DFT results

NaLiCr2O4 in P-1, neutral H interstitial, 32-atom cell by GGA-PBE => largest atomic shift in the host crystal 0.456 Å
orthorhombic ordered Hf₀.₂₅Zr₀.₇₅O₂ in Pmm2, orthorhombic, neutral Hᵢ, 24-atom cell by r2SCAN meta-GGA => largest atomic shift in the host crystal 0.506 Å